First-principles data

Within rVV10, a neutral Ti interstitial in Hf3TiS4Se4 (P-3m1) (36-atom cell) is found to have a density of states within about 0.4 eV of the Fermi level of 0.376 states/eV per atom. Within hybrid DFT (HSE06), a neutral Ta vacancy in TaCoAl5 (P4/mmm) (28-atom cell) is found to have a density of states within about 0.4 eV of the Fermi level of 0.283 states/eV per atom. Within hybrid DFT (HSE06), zinc at the mercury position (ZnHg) in mercury indium chloride (HgInCl) (I4/mmm) (with 25% zinc) (remark: doubtful: the k-mesh, or the interpolation on it, may be too coarse) is found to have a density of states within about 0.4 eV of the Fermi level of 0.085 states/eV per atom. A neutral ruthenium antisite on the silicon site (RuSi) in hafnium ruthenium silicide (Hf<sub>2</sub>RuSi<sub>2</sub>) (P4/mbm) (30-atom host supercell) was studied in MVS, where its density of states within about 0.4 eV of the Fermi level equals 0.409 states/eV per atom. Hafnium at the tantalum position (HfTa) in intermetallic Ta<sub>2</sub>RhAl<sub>3</sub> (P6<sub>3</sub>/mmc) (site fraction 1/12) was studied in HSEsol, where its density of states within about 0.4 eV of the Fermi level equals 0.455 states/eV per atom. Zirconium at the hafnium position (Zr<sub>Hf</sub>) in hafnium tantalum vanadium germanide (HfTaV<sub>2</sub>Ge<sub>2</sub>) (P4mm) (site fraction 1/4) was studied in HISS, where its density of states within about 0.4 eV of the Fermi level equals 0.274 states/eV per atom. Within hybrid DFT (HSE06), lead at the bismuth position (PbBi) (site 2 of 2) in lanthanum bismuth telluride (La<sub>4</sub>Bi<sub>3</sub>Te) (I4/mmm) (with 16.7% lead) is found to have a density of states within about 0.4 eV of the Fermi level of 0.206 states/eV per atom. A neutral indium antisite on the silver site (InAg) in intermetallic AgCuIn<sub>4</sub> (Cccm) (36-atom host supercell) was studied in DFT (LDA), where its density of states within about 0.4 eV of the Fermi level equals 0.377 states/eV per atom. Within hybrid DFT (HSE06), bromine at the tellurium position (BrTe) in yttrium telluride (Y<sub>5</sub>Te) (P4/mmm) (site fraction 1/4) is found to have a density of states within about 0.4 eV of the Fermi level of 1.102 states/eV per atom. Cobalt at the chromium position (CoCr) in chromium boride (Cr<sub>2</sub>B) (I4/mcm) (site fraction 1/16) was studied in v2-sregTM, where its density of states within about 0.4 eV of the Fermi level equals 0.778 states/eV per atom. Within optB88-vdW, intermetallic Y<sub>5</sub>Ga<sub>4</sub> (C2/m) is found to have a density of states within about 0.4 eV of the Fermi level of 0.834 states/eV per atom. A neutral V vacancy (14-fold site) in Ti4V9 (R-3m) (52-atom cell) was studied in DFT (LDA), where its density of states within about 0.4 eV of the Fermi level equals 1.509 states/eV per atom. Within DFT (LDA), Zr substituting for Nb in NbVMo6 (P4/mmm) (1 in 4) is found to have a density of states within about 0.4 eV of the Fermi level of 0.588 states/eV per atom. Within r²SCAN+SOC, neutral interstitial lithium (Li<sub>i</sub>) in silver technetium iodide (Ag<sub>2</sub>TcI<sub>6</sub>) (R-3) (36-atom host supercell) is found to have a density of states within about 0.4 eV of the Fermi level of 0.764 states/eV per atom. intermetallic HfZr<sub>3</sub> (Pmm2) was studied in DFT (PBEsol), where its density of states within about 0.4 eV of the Fermi level equals 1.137 states/eV per atom. Cadmium at the manganese position (CdMn) in niobium manganese sulfide (Nb<sub>3</sub>MnS<sub>6</sub>) (P6<sub>3</sub>22) (site fraction 1/4) was studied in r²SCAN+rVV10, where its density of states within about 0.4 eV of the Fermi level equals 0.351 states/eV per atom, its spin polarisation near the Fermi level equals 38.62 %, its net spin moment of the cell equals 12.52 μB and its largest spin moment on one atom equals 4.242 μB. Magnesium at the niobium position (MgNb) in niobium oxide (Nb<sub>4</sub>O<sub>5</sub>) (P4<sub>2</sub>/nmc) (site fraction 1/16) was studied in hybrid DFT (HSE06), where its density of states within about 0.4 eV of the Fermi level equals 0.170 states/eV per atom. Sb substituting for Se (site 2 of 3) in ZrMoSe3Te (P3m1) (1 in 12) was studied in SCAN+rVV10, where its density of states within about 0.4 eV of the Fermi level equals 0.488 states/eV per atom. A neutral Ti-on-Te antisite in Hf3TiSe6Te2 (P2/m) (24-atom cell) was studied in r²SCAN+D3(BJ), where its density of states within about 0.4 eV of the Fermi level equals 0.484 states/eV per atom. IrNiCu5 (Cm) was studied in DFT (LDA), where its density of states within about 0.4 eV of the Fermi level equals 0.690 states/eV per atom. Within AM05, Pd2Al (Pnma) is found to have a density of states within about 0.4 eV of the Fermi level of 0.353 states/eV per atom. Within r²SCAN+SOC, Sr3Mg4Au4 (Immm) is found to have a density of states within about 0.4 eV of the Fermi level of 0.453 states/eV per atom. Lanthanum at the calcium position (LaCa) in intermetallic Ca<sub>2</sub>Rh<sub>4</sub>InGa<sub>3</sub> (C222) (site fraction 1/6) was studied in hybrid DFT (HSE06), where its density of states within about 0.4 eV of the Fermi level equals 0.340 states/eV per atom. intermetallic Ca<sub>2</sub>Au<sub>4</sub>AgAl<sub>3</sub> (C222) was studied in r²SCAN+rVV10, where its density of states within about 0.4 eV of the Fermi level equals 0.386 states/eV per atom.